Computed values

1. monolayer SnGeSSe adopting the SnS structure, with Ge and S located above Sn and Se, structural relaxation initialized in a polar state: HSE06 on r²SCAN+rVV10 geometries (remark: not checked against measurements) in-plane 2D polarization 450 pC/m, electric potential of the vacuum above relative to the vacuum below -0.404 V, effective charge from the dipole moment per metal atom divided by its polar displacement 4.1 e
2. 2D NbOBr2 (monolayer, NbOI2 prototype), uniaxially strained by +2% along the M–O chains, halogen-bridged direction fixed, relaxation started from a polar structure: HSE06 on r²SCAN+rVV10 geometries (remark: not checked against measurements) in-plane 2D polarization 184 pC/m, effective charge from the dipole moment per metal atom divided by its polar displacement 8.9 e
3. monolayer PbGeS2 in the SnS structure, Ge and S on top, Pb and S at the bottom, structural relaxation initialized in a polar state: HSE06 on r²SCAN+rVV10 geometries (remark: not checked against measurements; another form is lower than the polar one) in-plane 2D polarization 331 pC/m, electric potential of the vacuum above relative to the vacuum below -1.386 V, effective charge from the dipole moment per metal atom divided by its polar displacement 4.1 e
4. an SnS-type monolayer of SiGeTe2 (Si and Te above, Ge and Te below), relaxed from a polar start: r2SCAN (remark: not checked against measurements; the polarization's branch is taken from another method; another form is lower than the polar one) in-plane 2D polarization 444 pC/m, effective charge from the dipole moment per metal atom divided by its polar displacement 6.3 e